Crystal & Case & Method & Remark & Isotropic ¹⁴N hfcc [MHz] & Axial part b of the ¹⁴N hyperfine interaction (A∥ = a_iso + 2b) [MHz] \\
\hline
AlN (aluminum nitride) & Hᵢ-Ca_Al, charge -1, spin 1/2, about Cs symmetry, nucleus: N with 3 Al at 1.82 to 1.85 Å and 1 Ca at 2.21 Å, 2.13 Å from the atom with the most spin, mean of 2 alike & r²SCAN on HSE06 geometries & this charge is never the stable one; in a test radical the isotropic part was over 25% off the all-electron value & 19.9 & 6.38 \\